First-principles data

Compound	Space group	Case	Theory	Result
cubic gadolinium iridium hydride GdIrH6	F-43m	-	r2SCAN	highest Γ-point phonon frequency without LO–TO splitting 2097 cm-1; wavenumber of the softest optical phonon 134 cm-1; in-phase vibration frequency of H and its periodic replicas 1298 cm-1
monoclinic BaSn(PO4)2	C2/m	-	r2SCAN	highest Γ-point phonon frequency without LO–TO splitting 1187 cm-1; dominant Raman peak position (120–400 cm⁻¹ window) 359 cm-1; scattering efficiency S of the strongest band at Raman shifts from 120 to 400 cm⁻¹ 91.5 10⁻⁹ per cm and steradian; differential Raman cross-section per unit volume summed over all non-LO lines between 120 and 400 cm⁻¹ 119.8 10⁻⁹ per cm and steradian; Raman area ratio A_peak/A_total (strongest peak within 120–400 cm⁻¹ over full spectrum) 43 %
TiO(SeO4)	Pnma	window: 700 1400	r²SCAN+rVV10	highest Γ-point phonon frequency without LO–TO splitting 1005 cm-1
HoRh2Si2	I4/mmm	-	r2SCAN	highest Γ-point phonon frequency without LO–TO splitting 461 cm-1; wavenumber of the softest optical phonon 109 cm-1; RMS phonon frequency 255 cm-1
tetragonal calcium silver germanide CaAg2Ge2	I4/mmm	-	r2SCAN	highest Γ-point phonon frequency without LO–TO splitting 261 cm-1; wavenumber of the softest optical phonon 67 cm-1; in-phase vibration frequency of Ca and its periodic replicas 137 cm-1
triclinic CH5B5	P-1	-	r²SCAN+rVV10	highest Γ-point phonon frequency without LO–TO splitting 2740 cm-1; dominant Raman peak position (700–1400 cm⁻¹ window) 727 cm-1; scattering efficiency S of the strongest band at Raman shifts from 700 to 1400 cm⁻¹ 156.2 10⁻⁹ per cm and steradian; differential Raman cross-section per unit volume summed over all non-LO lines between 700 and 1400 cm⁻¹ 473.2 10⁻⁹ per cm and steradian; Raman area ratio A_peak/A_total (strongest peak within 700–1400 cm⁻¹ over full spectrum) 15 %
orthorhombic platinum bromide PtBr2	Pnnm	-	r²SCAN+rVV10	highest Γ-point phonon frequency without LO–TO splitting 240 cm-1; Raman shift of the most intense peak 216 cm-1; Raman efficiency of the most intense line above 50 cm⁻¹ 4013.8 10⁻⁹ per cm and steradian; Raman efficiency summed over all non-longitudinal modes above 50 cm⁻¹ 7994.6 10⁻⁹ per cm and steradian; area of the strongest Raman peak normalized to the total area above 50 cm⁻¹ (LO phonons omitted) 50 %
rhombohedral strontium tin arsenide SrSn2As2	R-3m	-	r²SCAN+rVV10	highest Γ-point phonon frequency without LO–TO splitting 195 cm-1; wavenumber of the softest optical phonon 64 cm-1; in-phase vibration frequency of Sr and its periodic replicas 106 cm-1
rhombohedral TlIO3	R3m	-	r²SCAN+rVV10	highest Γ-point phonon frequency without LO–TO splitting 738 cm-1; dominant Raman peak position (120–400 cm⁻¹ window) 146 cm-1; scattering efficiency S of the strongest band at Raman shifts from 120 to 400 cm⁻¹ 182.7 10⁻⁹ per cm and steradian; differential Raman cross-section per unit volume summed over all non-LO lines between 120 and 400 cm⁻¹ 346.6 10⁻⁹ per cm and steradian; Raman area ratio A_peak/A_total (strongest peak within 120–400 cm⁻¹ over full spectrum) 5 %
SrY4As4	I4/mmm	-	r²SCAN+rVV10	highest Γ-point phonon frequency without LO–TO splitting 213 cm-1; wavenumber of the softest optical phonon 43 cm-1; in-phase vibration frequency of Sr and its periodic replicas 84 cm-1
tetragonal potassium thallium chloride KTlCl4	I41/a	-	r²SCAN+rVV10	highest Γ-point phonon frequency without LO–TO splitting 285 cm-1; dominant Raman peak position (120–400 cm⁻¹ window) 279 cm-1; scattering efficiency S of the strongest band at Raman shifts from 120 to 400 cm⁻¹ 806.2 10⁻⁹ per cm and steradian; differential Raman cross-section per unit volume summed over all non-LO lines between 120 and 400 cm⁻¹ 1064.7 10⁻⁹ per cm and steradian; Raman area ratio A_peak/A_total (strongest peak within 120–400 cm⁻¹ over full spectrum) 51 %
TlCu2Se2	I4/mmm	-	r2SCAN	highest Γ-point phonon frequency without LO–TO splitting 193 cm-1; wavenumber of the softest optical phonon 33 cm-1; in-phase vibration frequency of Tl and its periodic replicas 30 cm-1